Calculated properties

At the HSE12s level, AlCu3Ni4(1 0 0) surface in I4/mmm (7.2 Å slab) shows a calculated energy gap of 0.00 eV.